Computed values

K_i in rock salt PbSe (Fm-3m) (using elemental reference phases for the atomic chemical potentials) was studied in rev-vdW-DF2 with HSE06 band edges (remark: a lower state may be missing; the guest may have taken a host atom's site; not checked against measurements), where its ΔHf (EF = E_VBM + Eg/2) equals 0.79 eV and its stable charge state q at midgap EF equals 1 e. Within rev-vdW-DF2 with HSE06 band edges, Cd_Li in rhombohedral LiNbO3 (R3c) (using elemental reference phases for the atomic chemical potentials) (remark: not checked against measurements) is found to have a ΔHf (EF = E_VBM + Eg/2) of 2.07 eV and a stable charge state q at midgap EF of 1 e. P_Al in normal spinel MgAl2O4 (using elemental reference phases for the atomic chemical potentials) was studied in r²SCAN with HSE06 band edges (remark: not checked against measurements), where its ΔHf (EF = E_VBM + Eg/2) equals 5.12 eV and its stable charge state q at midgap EF equals 2 e. Sn on La's site in cubic La2O3 (Ia-3) (on the 8a site with 6 O neighbours at a mean 2.45 Å, with the pure elements as reservoirs) was studied in rev-vdW-DF2 with HSE06 band edges (remark: not checked against measurements), where its ΔHf (EF = E_VBM + Eg/2) equals 5.24 eV and its stable charge state q at midgap EF equals 1 e.